DFT results

| formula | theory | remark | result |
|---|---|---|---|
| the gas-phase reaction Ti(MeCp)Me3 → Ti(MeCp)Me2 + Me | r2SCAN-D4//PBE0-D3(BJ) | - | bond dissociation energy at 298 K (as an enthalpy) 237.1 kJ mol⁻¹ |
| gas-phase reaction RhCp(C2H4)2 → Rh(C2H4)2 + Cp | ωB97M-V//PBE0-D3(BJ) | not checked against measurements; unsure, as CCSD(T) disagrees | bond dissociation energy at 298 K (as an enthalpy) 328.4 kJ mol⁻¹; ΔG (298 K, 1 bar) 270 kJ mol⁻¹; ΔG (500 K, 1 bar) 230 kJ mol⁻¹; ΔG (700 K, 1 bar) 190 kJ mol⁻¹ |